Calculated properties

Formula; Symmetry; Case; Functional; Remark; Highest-frequency Γ mode without LO–TO splitting [cm-1]; experiment
Se; P3121, No. 152; (0001) in-plane biaxial strain of +1.5%; PBE+D3(BJ); without LO-TO splitting; 206; unstrained Se (trigonal, P3121): highest zone-centre phonon = 29.5 meV, or 238 cm⁻¹ (A1 mode, Raman)